First-principles data

Pd(111) (clean surface), surface Pd atom (bonded to H and 9 Pd, and to Ge of the adsorbate; 0.1 Å above the adsorbate-free surface's top heavy atom; one of 3 alike) beside reacted GeH4 (split into GeH (on Pd) and 3 × H (on Pd)), adsorption density 0.95 nm⁻² | r²SCAN ΔSCF on r²SCAN+rVV10 geometries (remark: its lab check passed, but had no case like this; other products may be lower) | core-level Pd 3d5/2 binding energy (from the Fermi level, calibrated to one measured line) 335.96 eV | core-level Pd 3d5/2 binding-energy shift (relative to the substrate's own line) 0.87 eV | initial-state part of the Pd 3d5/2 shift (relative to the substrate's own line) 0.37 eV | final-state (screening) part of the Pd 3d5/2 shift (relative to the substrate's own line) 0.50 eV